DFT results

| compound | space group | system | method | remark | result |
|---|---|---|---|---|---|
| Y2Fe2In | Cmmm | -0.8% biaxial strain in the (010) plane | GGA-PBEsol | - | volume 20 Å³ per atom |
| rhenium gallium carbide Re2GaC | C2/m | - | PET-OMAD-S (machine-learned potential) | without LO-TO splitting | highest zone-center phonon frequency 672 cm⁻¹ |